First-principles data

1. alpha-Sn [Fd-3m], at 1.5 GPa: DFT-LDA lattice constant a 6.410 Å, density 5.986 g cm⁻³, mean nearest-neighbour distance 2.776 Å, distance from tin to the closest atom in its first coordination shell 2.776 Å, maximum distance from Sn to its first-shell neighbors 2.776 Å, relative change in volume ΔV/V0 -3.039 %; vs observed: Sn (grey, Fd-3m) at ambient pressure: density 5.76 g/cm³ (298 K); Sn (α, Fd-3m) at ambient pressure: a = 6.489 Å